First-principles data

Compound	Case	Theory	Remark	E_mix (reference: HfSeTe and ZrSeTe sheets of the same type) [meV/atom]
ordered Hf0.75Zr0.25SeTe	sheet	DFT-PBE	doubtful: the cell and its end members may not have kept one structure	-0.530